First-principles data

Formula & Symmetry & Functional & Result \\
\hline
CuHfO$_{6}$Y$_{2}$ & Pc, monoclinic & r2SCAN & cell volume per atom 12.1 Å³/atom \\
O$_{2}$SrTi & P4/mmm, tetragonal & r2SCAN+U & volumetric mass density 4.51 g cm⁻³; E$_{compound}$ − E$_{competing}$ phases 110 meV/atom; DOS(E$_{F}$) 0.23 per eV per atom \\